β-Si3N4, oxygen interstitial complexed with the hydrogen interstitial (O_{i}–H_{i}), charge 0, spin 1/2, about C1 symmetry by DD-PBE0 on HSE06 geometries (remark: this charge is never the stable one) => integrated spin density summed over all H sites 0.02 electrons, integrated spin density summed over all N sites 0.39 electrons, integrated spin density summed over all O sites 0.60 electrons, integrated spin density summed over all Si sites -0.01 electrons
monoclinic HfO2 (P21/c, no. 14), hydrogen interstitial complexed with a nitrogen substitutional on oxygen (H_{i}–N_{O}), charge -1, spin 1/2, on the O site with 3 Hf at a mean 2.08 Å, about C1 symmetry by HSE06 (remark: this charge is never the stable one) => integrated spin density summed over all H sites 0.01 electrons, integrated spin density summed over all Hf sites 0.64 electrons, integrated spin density summed over all N sites 0.00 electrons, integrated spin density summed over all O sites 0.34 electrons
α-quartz SiO2 (P3221), vacancy of Si next to interstitial H, charge -2, spin 1/2, about C1 symmetry by DD-PBE0 on HSE06 geometries => integrated spin density summed over all H sites 0.00 electrons, integrated spin density summed over all O sites 1.00 electrons, integrated spin density summed over all Si sites -0.01 electrons